Simulation summary

RhTi3V4S14 in P1
functional: r2SCAN
remark: the magnetic order is undecided
net moment: 0.3 μB per atom

Na2ZnSiSe3S in P1
functional: r2SCAN+rVV10
net moment: 0.0 μB per atom

Sc2TlB3 in P-6m2
functional: r2SCAN
net moment: 0.0 μB per atom

LiMgOF in P-6m2
functional: r2SCAN
net moment: 0.0 μB per atom

Sc2Ti3N3 in P63/mmc
functional: r2SCAN
net moment: 0.0 μB per atom

KSi18C18H12Br in P312
functional: r2SCAN
net moment: 0.0 μB per atom

KTi5O4 in P63mc
functional: r2SCAN+rVV10
net moment: 0.0 μB per atom

Mg4NbRh4Al in Cmmm
functional: r2SCAN
net moment: 0.0 μB per atom

LuSbO3 in Pnma
functional: r2SCAN
net moment: 0.0 μB per atom

Hf3B2Te in P-3m1
functional: r2SCAN
net moment: 0.0 μB per atom

CuPt2O3 in P2/m
functional: r2SCAN
remark: the magnetic order is undecided
net moment: 0.1 μB per atom

Mo6AsTe6Br in R-3
functional: r2SCAN+rVV10
net moment: 0.0 μB per atom

Ni16TlGe15 in Pm
functional: r2SCAN
net moment: 0.0 μB per atom

Ba2SrIn2Se6 in C2/m
functional: r2SCAN+rVV10
net moment: 0.0 μB per atom

Cu16Al16GeTe16S15 in P1
functional: B3LYP
net moment: 0.0 μB per atom

NaTlV2O4(PO4)2 in P-1
functional: HSE06
net moment: 0.0 μB per atom

Th5Ni2Sb4Te4 in I-4
functional: r2SCAN+rVV10
net moment: 0.0 μB per atom

Mg2Sb3I in C2/c
functional: r2SCAN+rVV10
net moment: 0.0 μB per atom

CuCdGeO4 in Pnma
functional: HSE06
net moment: 0.0 μB per atom

CaI2 in P-3m1
functional: r2SCAN+rVV10
net moment: 0.0 μB per atom

Pd3Hg in Cmmm
functional: r2SCAN
net moment: 0.0 μB per atom

BiAsO3 in P-1
functional: r2SCAN+rVV10
net moment: 0.0 μB per atom

RbSbTe2 in I-4m2
functional: r2SCAN+rVV10
net moment: 0.0 μB per atom

ErAuSn in P63mc
functional: r2SCAN
remark: 4f moments left out
net moment: 0.0 μB per atom

Na2La2Th5 in P-3m1
functional: r2SCAN+rVV10
net moment: 0.0 μB per atom

Rb2NaTmF6 in I4/m
functional: r2SCAN
remark: 4f moments left out
net moment: 0.0 μB per atom

Ti5N2 in C2/c
functional: r2SCAN
net moment: 0.0 μB per atom

GdO2 in C2/m
functional: r2SCAN+rVV10
net moment: 0.0 μB per atom

chalcopyrite CuAlTe2
functional: r2SCAN
net moment: 0.0 μB per atom

GeSiB5 in Cm
functional: r2SCAN
net moment: 0.0 μB per atom

K3Rh9In3Sn8 in Pmm2
functional: r2SCAN+rVV10
net moment: 0.0 μB per atom

ScIn3O6 in Ia-3
functional: HSE06
net moment: 0.0 μB per atom